{"compound": "gadolinium pyrosilicate (Gd2Si2O7)", "space_group": "P2_1/c", "method": "PBEsol", "largest on-site spin moment [μB]": 6.861}
{"compound": "Fr2NaTlF6", "space_group": "Fm-3m", "system": "neutral Tl monovacancy (V_Tl), supercell of 40 atoms", "method": "PBEsol", "remark": "doubtful: the cell's symmetry or starting geometry may have kept it from a lower structure", "largest on-site spin moment [μB]": 0.323}
{"compound": "GdMnSb2O8", "space_group": "P2", "method": "HSE06", "largest on-site spin moment [μB]": 6.908}
{"compound": "La2CoCuO6 (11-20) surface", "space_group": "R-3", "system": "10.9 Å slab", "method": "r2SCAN", "remark": "doubtful", "largest on-site spin moment [μB]": 2.188}
{"compound": "scandium aluminate perovskite", "system": "Br on the O site (Br_O) (site 1 of 2), site fraction 1/24", "method": "r2SCAN+D3(BJ)-ATM", "remark": "doubtful: the cell, or its vacuum, may be too small for this result", "largest on-site spin moment [μB]": 0.321}
{"compound": "Sr2RuAgO6", "space_group": "R3", "method": "PBEsol", "largest on-site spin moment [μB]": 0.667}
{"compound": "CoP2O7", "space_group": "C2", "method": "r2SCAN", "largest on-site spin moment [μB]": 3.287}
{"compound": "NiAsO4", "space_group": "I41md", "method": "LDA", "largest on-site spin moment [μB]": 0.702}